Within HSE06 hybrid DFT, CsLiThBr6 (P-31c) is found to have a computed lowest direct bandgap of 5.65 eV, a computed band-gap energy (incl. SOC) of 5.46 eV and a computed minimum direct band gap with spin-orbit coupling of 5.49 eV.